Simulation summary

Task: estimate the r2SCAN+rVV10 result for a single Sb adatom at a B step (with a triangular microfacet) of Cu(111).
Answer: energy at the lower step edge relative to the terrace -0.749 eV

Q: What does DFT-PBEsol give for a single Mg adatom at an A step (with a square microfacet) of Re(0001)?
A: The energy at the lower step edge relative to the terrace is -0.628 eV.